[r²SCAN] amorphous In-Zn mixed oxide with a molar In-to-Zn ratio of 1:2, O atom (bonded to 2 In and 2 Zn; 2.95 Å from the defect) at an O vacancy with two H 4.3 Å away (charge 0; as two H on metals; the missing O was bonded to 4 In; the metals nearest to the vacant site are In at 2.2 Å, In at 2.7 Å, In at 2.7 Å, In at 2.9 Å and Zn at 3.0 Å) (remark: such values missed their lab check; a learned potential made the glass; includes a lasting rearrangement of the glass; the sign means little, as η is near 1): ¹⁷O quadrupole coupling constant (C_Q) = -2.42 MHz, EFG tensor asymmetry = 0.95
[LAK on r²SCAN geometries] amorphous In-Ga oxide (In:Ga = 1:1), O atom (bonded to 1 In and 2 Ga; 3.33 Å from the defect) at interstitial H (charge +1; as a hydroxyl; nearest metals In at 2.7 Å, In at 2.7 Å, In at 2.8 Å, Ga at 3.0 Å and Ga at 3.4 Å) (remark: such values missed their lab check; a learned potential made the glass): ¹⁷O quadrupole coupling constant (C_Q) = 4.91 MHz
[HSE06 on r²SCAN geometries] amorphous In-Ga-Zn oxide (In:Ga:Zn = 1:4:1), O atom (bonded to 1 Ga and 2 Zn; 3.79 Å from the defect) at interstitial H (charge -1; as a hydroxyl; nearest metals Zn at 2.4 Å, Ga at 2.5 Å, In at 2.6 Å, Zn at 2.7 Å and Zn at 2.7 Å) (remark: such values missed their lab check; a learned potential made the glass; it may ionize in a larger cell; metals trap two of the electrons, and in HSE06 such forms are almost never as stable as charge +1): ¹⁷O quadrupole coupling constant (C_Q) = 4.88 MHz
[HSE06 on r²SCAN geometries] amorphous Ga-Zn oxide (Ga:Zn = 1:5), O atom (bonded to 1 Ga and 2 Zn at 1.88 to 1.95 Å), defect-free, quenched sample 5 (remark: such values missed their lab check; a learned potential made the glass): ¹⁷O quadrupole coupling constant (C_Q) = 4.79 MHz
[HSE06 on r²SCAN geometries] amorphous In-Ga oxide (In:Ga = 2:1), O atom (bonded to 3 In and 1 Ga at 2.00 to 2.45 Å), defect-free, quenched sample 3 (remark: such values missed their lab check; a learned potential made the glass): ¹⁷O quadrupole coupling constant (C_Q) = 1.06 MHz
[HSE06 on r²SCAN geometries] amorphous Ga-Zn mixed oxide with a molar Ga-to-Zn ratio of 2:1, O atom (bonded to 2 Ga and 1 Zn; 2.99 Å from the defect) at an O vacancy (charge 0; the missing O was bonded to 2 Ga and 2 Zn; nearest metals Zn at 2.1 Å, Ga at 2.2 Å, Ga at 2.2 Å, Zn at 2.3 Å and Ga at 3.5 Å) (remark: such values missed their lab check; a learned potential made the glass): ¹⁷O quadrupole coupling constant (C_Q) = 4.49 MHz
[HSE06 on r²SCAN geometries] a-InGaZnO₄ (cooling rate 3 K/ps), O atom (bonded to 2 In and 2 Zn; 3.20 Å from the defect) at interstitial H (charge +1; as a hydroxyl; nearest metals Ga at 2.2 Å, Zn at 2.4 Å, Zn at 2.4 Å, Zn at 2.5 Å and In at 2.7 Å) (remark: such values missed their lab check; a learned potential made the glass): ¹⁷O quadrupole coupling constant (C_Q) = 2.54 MHz
[LAK on r²SCAN geometries] amorphous In-Ga-Zn oxide (In:Ga:Zn = 3:2:1), O atom (bonded to 1 In, 1 Ga and 1 Zn; 2.82 Å from the defect) at interstitial H (charge -1; as H on metal; nearest metals In at 1.8 Å, In at 1.9 Å, In at 2.7 Å, In at 3.0 Å and Zn at 3.2 Å) (remark: such values missed their lab check; a learned potential made the glass; usually not the lowest form at this charge): ¹⁷O quadrupole coupling constant (C_Q) = 5.01 MHz